- isolated Al adatom at an Cu-alloyed B-type step edge on Al(111) (Cu in alternate edge sites): PBEsol (remark: the same calculation in r2SCAN+rVV10 missed its lab check on barriers; the added element's arrangement is assumed) hopping barrier on the upper terrace 0.152 eV, hopping barrier along the step's foot 0.467 eV, barrier for descending the step by a hop, from its upper edge 0.244 eV, Ehrlich-Schwoebel barrier by a hop (descent saddle less terrace saddle) 0.125 eV, barrier for descending the step by exchange, from its upper edge 0.244 eV, Ehrlich-Schwoebel barrier by exchange (descent saddle less terrace saddle) 0.125 eV